Calculated properties

amorphous indium gallium zinc oxide with an atomic ratio of In:Ga:Zn = 1:1:4, H atom (of a hydroxyl; nearest O at 1.009 and 1.59 Å; its O has Zn at 2.02 Å (which has 4 O), In at 2.10 Å (4 O), Zn at 2.34 Å (5 O)) at interstitial H (charge -1; as a hydroxyl; nearest metals In at 2.5 Å, Zn at 2.7 Å, Zn at 2.7 Å, Zn at 2.7 Å and Zn at 2.7 Å) by LAK on r²SCAN geometries (remark: such values missed their lab check, which had only other elements; a learned potential made the glass; metals trap two of the electrons, and in HSE06 such forms are almost never as stable as charge +1; includes a lasting rearrangement of the glass) => ²H quadrupole coupling C_Q (eQV_zz/h) 0.171 MHz, asymmetry parameter of the nuclear quadrupole interaction 0.09
Fd-3m Si_(1−x)As_x with x = 0.781% (3.9×10²⁰ substitutional As atoms per cm³), host at its undoped r2SCAN lattice constants, with an ordered array of neutral impurities by DFT (r2SCAN) (remark: the same calculation in HSE06 missed its lab check) => change in optical m* on switching on spin-orbit coupling for the pristine host in the rigid-band approximation (RBA) at the same n-type carrier density 0.0 %
gas-phase reaction SiH2Cl2 → SiH2Cl + Cl by a collision-limit estimate on ωB97M(2)//PBE0-D3(BJ) (remark: not checked against measurements) => log10(k∞,max/s⁻¹) at 200 °C -33.9, log10(k∞,max/s⁻¹) at 300 °C -25.0, log10(k∞,max/s⁻¹) at 400 °C -18.7
wurtzite ZnO (P63mc), K on Zn's site, with the pure elements as reservoirs by hybrid DFT (HSE06) (remark: not checked against measurements) => energy of defect formation with the Fermi level at the gap centre 2.88 eV, defect charge state q (E_F at midgap) -1 e, formation energy in the 0 charge state with the Fermi level at the valence band maximum 3.88 eV, formation energy in the -1 charge state with the Fermi level at the valence band maximum 4.15 eV
surface-bound PF₃ on the mixed Al/Ni-terminated (110) plane of NiAl, in-plane cell area 0.94 nm² by rev-vdW-DF2 => work function of the adsorbate-covered surface at 1.1 per nm² 5.04 eV, mean Bader charge per adsorbate at 1.1 per nm² -0.13 e, work function of the adsorbate-covered surface at 2.1 per nm² 5.13 eV, mean Bader charge per adsorbate at 2.1 per nm² -0.11 e, work function of the adsorbate-covered surface at 3.2 per nm² 5.20 eV, mean Bader charge per adsorbate at 3.2 per nm² -0.10 e
CH3Cl adsorbed on Ni(111) by optB88-vdW//rev-vdW-DF2 (remark: the same calculation in rev-vdW-DF2 missed its lab check on binding energies) => harmonic Gibbs free energy of adsorption at 10 Pa and 200 °C 0.55 eV, harmonic Gibbs free energy of adsorption at 10 Pa and 300 °C 0.76 eV, harmonic Gibbs free energy of adsorption at 10 Pa and 400 °C 0.97 eV
m-phase HfO₂ (P21/c) with a cerium content of 6.25% of all cations, polar-phase (111) in-plane lattice, ε_∥ = -2%, this phase in its lowest-energy epitaxial orientation, single quasirandom Hf₃₀Ce₂O₆₄ supercell by r²SCAN+rVV10 (remark: the monoclinic phase is strongly distorted) => cell volume normalized per cation site 34.53 Å3, average biaxial film stress σ_f (compressive negative) -3.5 GPa
Ne/1H-WSe₂ (one Ne atom, pristine free-standing monolayer) by HSE06-D3(BJ) on r²SCAN+rVV10 geometries (remark: r2SCAN+rVV10 missed its lab check on the few such cases measured; partly strain, at r2SCAN+rVV10's lattice constant) => transition-state energy E_TS for crossing the membrane, relative to the free gas 7.95 eV, translocation barrier measured from the physisorption minimum 7.98 eV, ΔE‡ (in-pore well → highest point of the path through) 0.167 eV
Si₀.₅Ge₀.₅(100)-(2×1):H with one H per dimer atom, N atom (in C6H18N3Sn; bonded to 2 C and Sn; one of 3 alike) of reacted Sn(NMe2)4 (split into C6H18N3Sn (on Ge) and C2H6N (on Si)), adsorbed at a surface density of 0.82 × 10¹⁴ per cm² by r²SCAN on r²SCAN+rVV10 geometries (remark: one random arrangement of the alloy; other products may be lower) => Bader atomic charge q(N) in the electronic ground state -1.23 e, final-state Bader charge of N, including the core-hole charge -1.17 e, adsorbate's uptake of Bader electrons in response to core ionisation (overstates the charge transfer) 0.33, initial-state N 1s CLS range over like atoms (max − min) 0.35 eV
amorphous InGaZnO4, O atom (of a hydroxyl; neighbours Ga at 1.84 Å (which has 4 O), In at 2.12 Å (5 O); H at 1.042 Å; 1.04 Å from the defect) at interstitial H (charge +1; as a hydroxyl; nearest metals Ga at 2.3 Å, In at 2.7 Å, In at 2.8 Å, Ga at 2.8 Å and In at 3.0 Å) by HSE06 ΔSCF on r²SCAN geometries (remark: a learned potential made the glass; without the cell's charged background, about 0.2 eV higher per unit of positive charge) => O 1s core-level binding energy shift relative to the O average in the defect-free film 1.35 eV
amorphous SiO₂ film surface with an areal OH density of 4.1/nm², tetrakis(tert-butoxo)hafnium adsorbed on a full inhibitor layer of acetic acid (bound by AcOH + OH* → C2H3O2* + H2O; 3.4 per nm²), less one molecule per cell,, A = 1.45 nm² per cell by r²SCAN+rVV10 (remark: one patch of a glass that a learned potential made; the slab has a lower form) => d_min(Hf_molecule–O_inhibitor) 2.41 Å, z-position of the precursor Hf relative to the top heavy atom of the undisturbed layer 1.0 Å, sum of the Bader net atomic charges over the adsorbed molecule 0.04 e
surface reaction acac(ads) + O(ads) → CH₃C(O)CHC(CH₂)O(ads) + OH(ads) on Pt(111), acac: acetylacetonate by harmonic transition-state theory on optB88-vdW//rev-vdW-DF2 (remark: the same calculation in rev-vdW-DF2 missed its lab check on barriers; the barrier may be too low, as DFT didn't follow the whole path) => log10 of the forward rate constant in site⁻¹ s⁻¹ at 200 °C and unit coverages 4.3, log10 of the forward rate constant in site⁻¹ s⁻¹ at 300 °C and unit coverages 5.8, log10 of the forward rate constant in site⁻¹ s⁻¹ at 400 °C and unit coverages 6.9, log10 of the reverse rate coefficient in s⁻¹ per surface site at 300 °C, for unit coverages of the reacting species 3.7